First-principles data

Compound; Case; Functional; Remark; O 1s core-level binding energy (CLBE, from the surface's pre-adsorption vacuum level, aligned to one measured peak) [eV]; Oxygen 1s core-electron binding energy shift (ΔCEBE) from the same level in the substrate [eV]
low-cristobalite SiO2 (101) facet terminated by single silanols at 4.9/nm²; "surface O atom (bonded to H and Si, and to Ti of the adsorbate; level with the adsorbate-free surface's top heavy atom) beside intact adsorbed TiI4, coverage 0.61 per nm²"; HSE06 ΔSCF on r2SCAN+rVV10 geometries; its lab check passed, but had no case like this; 538.85; 0.90
OH-terminated amorphous Al2O3 (7.2 OH nm⁻²); "surface O atom (bonded to H and 2 Al; donating an H bond to O; 3.1 Å below the adsorbate-free surface's top heavy atom) beside intact adsorbed NH, coverage 0.90 per nm²"; HSE06 ΔSCF on r2SCAN+rVV10 geometries; "one small patch, and a learned potential made the glass; the surface is metastable, as it has a lower form; at best metastable, as a reacted form is lower; a bond of the surface opens"; 537.02; 1.03
amorphous HfO2 with 6.7 OH per nm²; "surface O atom (bonded to 2 Hf, and to O of the adsorbate; 2.2 Å below the adsorbate-free surface's top heavy atom) beside adsorbed atomic O, coverage 0.84 per nm²"; HSE06 ΔSCF on r2SCAN+rVV10 geometries; "its lab check passed, but had no case like this; one small patch, and a learned potential made the glass; a bond of the surface opens; less sure, as electrons probably drifted into a level that the hole pulls down"; 536.40; 2.05